ferroelectric LiTaO3 (R3c)
functional: r2SCAN+rVV10
magnetic moment: 0.00 μ_B/atom

Na2BeSnS4 (I-4)
functional: r2SCAN meta-GGA
magnetic moment: 0.00 μ_B/atom

CdBe₄Te₅ (I4̄)
functional: r2SCAN meta-GGA
magnetic moment: 0.00 μ_B/atom

Sc6IrO12 (R-3)
functional: r2SCAN meta-GGA
magnetic moment: 0.00 μ_B/atom

Sr₃WN₄ (P4̄2₁c)
functional: r2SCAN+rVV10
magnetic moment: 0.00 μ_B/atom

Lu₃ScS₆ (R3)
functional: r2SCAN meta-GGA
magnetic moment: 0.00 μ_B/atom

Dy₂Ga₂Al (Immm)
functional: r2SCAN meta-GGA
remark: 4f moments left out; the magnetic order is undecided
magnetic moment: 0.11 μ_B/atom

FeCo₃Al₂ (P3̄m1)
functional: r2SCAN meta-GGA
magnetic moment: 0.85 μ_B/atom

Ca16N8SeF7 (P-1)
functional: HSE06 hybrid DFT
remark: the magnetic order is undecided
magnetic moment: 0.03 μ_B/atom

BaZn₂O₃ (Immm)
functional: r2SCANh
magnetic moment: 0.00 μ_B/atom

MoSb₃C₈N₈H₂₀F₂₄ (P1)
functional: r2SCAN+rVV10
remark: the magnetic order is undecided
magnetic moment: 0.02 μ_B/atom

TiSnSe3 (Pnma)
functional: HSE06+D3
magnetic moment: 0.00 μ_B/atom